Calculated properties

Q: What does DD-PBE0 on HSE06 geometries give for the O-Mg pair (O(N)–Mg(B)) in hexagonal BN (at the measured lattice, charge -1, spin 1/2, about Cs symmetry, nucleus: N with 3 B at 1.44 to 1.51 Å and 1 Mg at 2.29 Å, 1.51 Å from the atom with the most spin) (remark: the sign means little, as η is near 1)?
A: The CQ(¹⁴N) is -0.56 MHz.

Q: What does r²SCAN on HSE06 geometries give for Zn on Al's site next to Zn on Al's site in wurtzite AlN [P63mc] (charge 0, spin 1, about Cs symmetry, nucleus: N with 2 Al at 1.86 to 1.87 Å and 2 Zn at 1.98 to 2.20 Å, with the most spin) (remark: sensitive to the k-mesh)?
A: The CQ(¹⁴N) is 5.15 MHz and the Voronoi spin population of the atom is 0.613 electrons.

Task: estimate the r²SCAN on HSE06 geometries result for a Pd-for-Si substitution (Pd(Si)) in β-Si₃N₄ (charge -2, spin 1, about Cs symmetry, nucleus: N with 3 Si at 1.73 to 1.77 Å, 3.11 Å from the atom with the most spin).
Answer: CQ(¹⁴N) -2.25 MHz and Voronoi spin population of the atom 0.025 electrons